DFT (r2SCAN) run on AlN in P63mc, wurtzite structure, in shear on (11-22) along [11-2-3], other stresses relaxed (remark: this method missed its lab check) finished: ideal shear strength (first peak of the true stress) = 13.8 GPa, ratio of the ideal strength to the shear modulus = 0.098